First-principles data

Compound  Symmetry  Case  Method  Remark  E_surf [J/m²]  lab value
CuPt-ordered GaP₀.₅As₀.₅  No. 160  (112̄0) surface plane, 8.0 Å thick  PBE  -  0.62  -
In₂AlPAs₂  No. 8  (010) surface plane, 6.2 Å thick  PET-MAD-S 1.6 (machine-learned potential)  -  0.75  -
molybdenum phosphide (MoP)  No. 187  (112̄0) surface plane, 11.3 Å thick  LDA  doubtful: it includes the strain energy of another functional's geometry  2.81  -
K2S  Fm-3m  (111) surface, 8.6 Å film  CHGNet 0.3.0 (machine-learned potential)  -  0.10  -
dicalcium nitride (Ca₂N)  No. 166  (112̄0) surface plane, 9.0 Å thick  PBE  -  0.82  -
MnP-type PdGe  Pnma  (010) surface, 3.6 Å film  r²SCAN+rVV10  doubtful: it includes the strain energy of another functional's geometry  1.22  -
cubic zinc(II) selenide  -  (110) surface plane, 8.1 Å thick  LDA+U  doubtful: it includes the strain energy of another functional's geometry  0.53  surface energy = 0.6 J/m² ((110) face, fracture energy, fracture experiments)
TaVO₅  No. 11  (010) surface plane, 9.3 Å thick  SevenNet-l3i5 (machine-learned potential)  -  0.64  -
PtCu₄  No. 71  (001) surface plane, 19.5 Å thick  PBE  doubtful: it includes the strain energy of another functional's geometry  2.03  -
geversite (platinum diantimonide)  -  (001) surface plane, 6.5 Å thick  MACE-MPA-0 (machine-learned potential)  -  0.60  -
TiGeSi  C2/c  (001) surface, 8.7 Å film  MACE-MPA-0 (machine-learned potential)  -  1.48  -
CoAl₂  No. 139  (001) surface plane, 16.6 Å thick  r2SCAN  -  1.82  -
LaCo₂Ge  No. 166  (112̄0) surface plane, 4.0 Å thick  LDA  -  1.66  -
ordered SrZr₀.₅Ti₀.₅O₃  No. 87  (100) surface plane, 8.3 Å thick  rigid-ion Morse (force field)  -  1.72  -
AuCuSn₂  No. 58  (010) surface plane, 3.6 Å thick  LDA  -  0.74  -
Ga₂CS  No. 160  (112̄0) surface plane, 3.5 Å thick  PET-MAD-S 1.6 (machine-learned potential)  -  0.85  -
NbWO4  Cmmm  (100) surface, 10.6 Å film  PBE  -  1.41  -
TiPtSiGe  No. 31  (100) surface plane, 7.3 Å thick  WC  doubtful: it includes the strain energy of another functional's geometry  1.70  -
ZnWO4  P2/c  (001) surface, 10.0 Å film  LDA  doubtful: it includes the strain energy of another functional's geometry  1.16  -
Te  Cmmm  (100) surface, 6.8 Å film  PBEsol  -  0.26  -
ordered Hf₀.₂₅Zr₀.₇₅  No. 194  (0001) surface plane, 7.6 Å thick  PBEsol  -  1.79  -
WGeSi  Cmcm  (010) surface, 8.1 Å film  PBE  -  1.77  -
α-germanium monotelluride  No. 160  (112̄0) surface plane, 4.2 Å thick  PW91  doubtful: it includes the strain energy of another functional's geometry  0.15  -
Nb₂VN₃  No. 31  (100) surface plane, 8.7 Å thick  PET-MAD-S 1.6 (machine-learned potential)  -  3.23  -
Co₂InSb  No. 12  (100) surface plane, 12.1 Å thick  MACE-MPA-0 (machine-learned potential)  -  1.06  -
copper diselenide (CuSe₂)  No. 58  (100) surface plane, 12.5 Å thick  PBEsol  -  0.53  -
InGaNAs  R3m  (11-20) surface, 3.8 Å film  PBE  -  0.43  -
AlB2-type tantalum diboride  -  (112̄0) surface plane, 9.3 Å thick  PBEsol  -  2.65  -
rock-salt titanium monocarbide  -  (001) surface plane, 12.9 Å thick  WC  doubtful: it includes the strain energy of another functional's geometry  1.88  TiC (Fm-3m): mean surface energy = 1.19 J/m² (face)
BeMgO2  P3m1  (11-20) surface, 9.1 Å film  MACE-MPA-0+D3(BJ) (machine-learned potential)  -  0.86  -
ordered AlP₀.₆As₀.₄  No. 44  (010) surface plane, 9.8 Å thick  RPBE  doubtful: it includes the strain energy of another functional's geometry  0.61  -
CrB-type YGe  No. 63  (010) surface plane, 16.1 Å thick  PBEsol  -  1.08  -